DFT results

With r²SCAN, we obtain for Al5N2As2Sb (space group R3m, rhombohedral) a ΔHf of -0.41 eV per atom.
Calculations on Mg4ZnO5 (space group I4/mmm, tetragonal) with r²SCAN+rVV10 (remark: doubtful: it includes the strain energy of another functional's geometry) yield a ΔHf of -2.80 eV per atom.